Calculated properties

Crystal, Case, Method, Remark, NQCC C_Q for ¹⁷O [MHz]
"In-Ga-Zn oxide (amorphous, 1:4:1 metal atomic ratio)", "O atom (bonded to 1 In and 2 Ga; 3.33 Å from the defect) at an O vacancy (charge 0; the missing O was bonded to 1 In and 2 Ga; nearest metals Ga at 1.6 Å, Ga at 1.7 Å, In at 2.0 Å, Ga at 3.0 Å and Ga at 3.3 Å)", HSE06 on r2SCAN geometries, such values missed their lab check; a learned potential made the glass, 5.25